Q: What does r2SCAN+rVV10 give for Bi₂HoK₃Se₆ [No. 12]?
A: The electron band mass is 0.51 mₑ.

Task: estimate the r2SCAN+rVV10 result for BiAgRbCs [No. 40].
Answer: electron band mass 0.22 mₑ

Q: What does r2SCAN give for SnCu₂CaS₄ [No. 121]?
A: The electron band mass is 0.27 mₑ.

Task: estimate the r2SCAN+rVV10 result for C10H12CdN2O8S2 [P21/c].
Answer: electron band mass 13.00 mₑ

Task: estimate the r2SCAN result for NaSn₂As₃O₁₂ [No. 167].
Answer: electron band mass 0.36 mₑ

Q: What does r2SCAN give for EuLi₂GeS₄ [No. 121]?
A: The electron band mass is 0.48 mₑ.

Task: estimate the r2SCAN result for SrWON2 [P1].
Answer: electron band mass 0.61 mₑ

Task: estimate the r2SCAN+U result for CoBaO₂ [No. 152].
Answer: electron band mass 0.63 mₑ

Q: What does r2SCAN+rVV10 give for Cd3Se2S [Cc]?
A: The electron band mass is 0.12 mₑ.

Q: What does r2SCAN give for GaIn₅S₆ [No. 11]?
A: The electron band mass is 0.38 mₑ.

Q: What does r2SCAN+rVV10 give for UHg₂Tl₂I₆ [No. 12]?
A: The electron band mass is 19.00 mₑ.

Task: estimate the r2SCAN result for PaNiTlS₃ [No. 63].
Answer: electron band mass 8.10 mₑ

Task: estimate the r2SCAN result for Cd₂KRb₃H₈ [No. 164].
Answer: electron band mass 0.54 mₑ

Task: estimate the r2SCAN+U result for HfFe₂Ba₃O₈ [No. 164].
Answer: electron band mass 7.30 mₑ

Task: estimate the r2SCAN result for MgSnP2O7 [P21/c].
Answer: electron band mass 2.70 mₑ

Task: estimate the r2SCAN+rVV10 result for NH₃BH₃ [No. 36].
Answer: electron band mass 0.77 mₑ